Calculated properties

| Crystal | System | Theory | Result |
|---|---|---|---|
| an intermediate of the gas-phase ligand exchange Ru(EtCp)(dmpd) + AlCl3 → Ru(dmpd)Cl + Al(EtCp)Cl2 | singlet, with both the old and the new bonds; dmpd: 2,4-dimethylpentadienyl | ωB97X-D3(BJ) | r(Al–C) for the bond made in the reaction 1.98 Å; Mayer bond order (MBO) of the Al–C bond created during the reaction 1.00 |
| the transition state of the gas-phase ligand exchange Al(CH3)2Cl + SiH2I2 → Al(CH3)ClI + SiH2ICH3 | singlet path | ωB97X-D3(BJ) | breaking Al–C bond length 2.04 Å; bond order (Mayer) of the Al–C bond undergoing cleavage 0.69; breaking Si–I bond length 2.70 Å; bond order (Mayer) of the Si–I bond undergoing cleavage 0.68; Al···I separation in the nascent bond 2.59 Å; Mayer's bond order for the nascent aluminum-iodine bond 0.68 |